1. BaZnIn<sub>4</sub>(110) surface (space group Cmcm), thickness t = 9.0 Å: HSE (remark: doubtful: it includes the strain energy of another functional's geometry) surface energy 0.53 J/m2